Computed values

When CaTiPb$_{2}$O$_{6}$ (space group P4mm, #99) (under biaxial strain of +0.75% in the (001) plane) is calculated with GW (G0W0@PBE), the theoretical electronic band gap is 1.39 eV. We ran r²SCAN on Cu6TaVTe8 (space group P-4m2) (+3% biaxial strain in the (110) plane, other dimensions held) and found that its theoretical electronic band gap is 0.80 eV. When GaB4As3PSb (space group P1) (at 12 GPa) is calculated with HSE06, the theoretical electronic band gap is 1.44 eV. We ran r²SCAN on Mo4NiGaC2 (space group P-6m2) and found that its theoretical electronic band gap is 0.00 eV. When VMo3S7Se (space group Cm) is calculated with PBEsol+DMFT, the theoretical electronic band gap is 0.00 eV. We ran PBEsol on MgAu$_{5}$Ag$_{2}$ (space group I4/mmm, #139) (under biaxial strain of +0.75% in the (100) plane) and found that its theoretical electronic band gap is 0.00 eV. When CaLaAuSSe$_{2}$ (space group Cmcm, #63) (at a pressure of 4 GPa) is calculated with M08-SO, the theoretical electronic band gap is 4.03 eV. We ran v2-sregTM on W$_{6}$PtAl (space group Pm-3, #200) and found that its theoretical electronic band gap is 0.00 eV.